alpha-BaZn2As2 [Pnma], at 300 K
functional: r2SCAN meta-GGA
median free path (heat carriers): 25 nm
median speed (heat carriers): 2.0 km/s
median lifetime (heat carriers): 12 ps

NaPdPS4 [I4/mcm, no. 140]
functional: r2SCAN with spin–orbit coupling
remark: The undoped crystal's own electrons and holes change the coefficient by 10 μV/K or more up to 10¹⁸ per cm³ at 900 K, and the second set's often at heavier doping and lower temperature too. Those values hang on the gap, and on giving electrons and holes the same relaxation time. r2SCAN usually makes a gap too narrow. HSE06 gives these bands a gap of 2.25 eV
undoped conductivity over relaxation time (a, 900 K): 0.0017 ×10¹⁸ per Ω m s
undoped conductivity over relaxation time (c, 900 K): 0.0047 ×10¹⁸ per Ω m s

niobium triselenide [P2_1/m, no. 11], at 300 K
functional: r2SCAN+rVV10
remark: metallic, and in good metals electrons carry most of the heat; the lattice part leaves out scattering by electrons, so may be too high
electronic thermal conductivity by Wiedemann Franz at 300 K (PBEsol): 2.9 W/(m K)
lattice thermal conductivity (a): 1.2 W/(m K)
lattice thermal conductivity (b): 8.5 W/(m K)
lattice thermal conductivity (c): 2.0 W/(m K)

CuGe2P3 [Cc, no. 9], at 600 K
functional: r2SCAN meta-GGA
lattice thermal conductivity (a): 18 W/(m K)
lattice thermal conductivity (b): 16 W/(m K)
lattice thermal conductivity (c): 17 W/(m K)